Computed values

CoPt3 (C2/m), spins 90° spiral by GGA-PBEsol → mean density of states in a window of roughly ±0.4 eV centred on E_F 1.521 states/eV per atom, highest spin moment of any atom 1.727 μB, total energy relative to the calculation initialised with parallel magnetic moments 224.9 meV per Co atom; vs observed: CoPt3 (L1_2 ordered, Pm-3m): ordered moment = 1.64 μB (for Co, bulk, chemically ordered, polarized neutron scattering)